At the HSE level, φ-AgIn2 shows a lowest optical phonon frequency at Γ (imaginary shown as negative) of 52.24 cm-1.

According to GFN1-xTB (tight binding), HgPb3Se2Te2 in R3m has a lowest optical phonon frequency at Γ (imaginary shown as negative) of 49.81 cm-1.

According to r²SCAN+D4, KO2Cl in Cmcm has a formation energy per atom of -0.8 eV/atom.

At the HSE level, BeCd2Zn2Te5 in Imm2 shows a calculated electronic band gap of 2.1 eV.

At the PET-OMAD-S (machine-learned potential) level, BeSe4TeZn4 in Cm shows a formation energy per atom of -0.6 eV/atom.

At the r²SCAN level, Sr2CaSnTe2Se2 in P2/m shows a calculated lowest direct band-gap energy E_dir of 2.036 eV.

According to mBJ, GeLi2PbTe4 in I-42m has an electron effective mass m* of 1.05 m₀.

According to GGA-PBEsol, Y2CdCu in P4/mmm has a cell volume per atom of 23 A^3/atom.